aqueous cleavage of the Si-O bond of Si(OH)3-OH by HF with HCl, with 3 extra water molecules treated explicitly, 1 mol L⁻¹ preassembled etchant, via an associative pathway by B3LYP-D4/C-PCM (remark: this method missed its lab check) => ΔG(lower → upper point) at T = 25 °C using the barrier-determining pair from ωB97M-V 59.3 kJ/mol